Simulation summary

With rev-vdW-DF2//r2SCAN+rVV10, we obtain for the reaction O-[C4H12NSi]* + HfCp(OMe)3 → O-Hf(C5H5)(OMe)2* + [C4H12NSi]OMe (HfCp(OMe)3 = (cyclopentadienyl)trimethoxohafnium) at a full inhibitor layer of bis(dimethylamino)dimethylsilane (bound by SiMe2(NMe2)2 + H* → SiC4H12N* + C2H7N; 2.1 per nm²) on amorphous SiO₂ surface with an OH density of 4.1 nm⁻² (1.45 nm² periodic slab model) (remark: not checked against measurements; an unconfirmed saddle; one patch of a glass that a learned potential made; the slab has a lower form) an apparent activation energy relative to the separated reactants of 1.12 eV and an activation barrier relative to the adsorbed state of 1.73 eV.